Simulation summary

| compound | case | method | remark | initial-state Ga 1s binding-energy shift (relative to its element's mean in the defect-free film) [eV] | initial-state Ga 1s binding-energy shift (relative to the same atom without the defect) [eV] |
|---|---|---|---|---|---|
| a-InGaZnO₄ model prepared by cooling at 3 K/ps | Ga atom (bonded to 5 O; 3.39 Å from the defect) at an O vacancy (charge +2; the missing O was bonded to 3 In; nearest metals In at 2.2 Å, In at 2.3 Å, In at 2.4 Å, Zn at 2.8 Å and Ga at 3.4 Å) | r2SCAN | not checked against measurements; a learned potential made the glass; includes a lasting rearrangement of the glass; without the cell's charged background, about 0.2 eV higher per unit of positive charge; with the core hole its sign may differ | 0.34 | 0.11 |